Calculated properties

tetragonal InO (I4/mmm) by DD-r2SCANH with spin-orbit coupling => calculated bandgap 2.14 eV
Hf2ZrTa2FeOs6Ir3Al5 (P1) by HSE06 hybrid DFT => calculated bandgap 1.12 eV
rhombohedral Ba$_{3}$Al$_{3}$As$_{5}$ (R$\bar{3}$c) by r2SCAN+rVV10 => calculated bandgap 1.63 eV
triclinic (H$_{3}$O)$_{6}$Sn$_{2}$SbCl$_{18}$·24H$_{2}$O (P$\bar{1}$) by r2SCAN+rVV10 => calculated bandgap 0.45 eV
tetragonal ordered CdSe$_{0.2}$S$_{0.8}$ (I4/m), start: r²SCAN by GW (G₀W₀@r2SCAN) => calculated bandgap 1.05 eV
tetragonal In$_{2}$P$_{3}$N$_{7}$ (P$\bar{4}$2$_{1}$m) by QSGW => calculated bandgap 3.90 eV
monoclinic Li$_{3}$CuAl$_{4}$Si$_{8}$O$_{24}$ (P2) by HSE06 hybrid DFT => calculated bandgap 4.55 eV
Sc2Hf3ZrC4N2 (Pmma) by r2SCAN meta-GGA => calculated bandgap 0.00 eV